Simulation summary

compound & system & theory & remark & ΔE(Hf_Rh–V_Rh) vs. the lowest-energy Hf configuration there [eV] & Hf interstitial(cy) energy relative to the Hf ground-state configuration there [eV] \\
\hline
Hf diffusion along the coincidence interface of Rh(111) with O-terminated α-quartz SiO2(0001) & matched at 13:4 surface cells, rotated by 13.9°, SiO2 strained by -1.5% and -1.5% & PBEsol & the same calculation in r2SCAN missed its lab check; an idealized interface; metastable, as the host can rebuild around the defect & 0.40 & 0.20 \\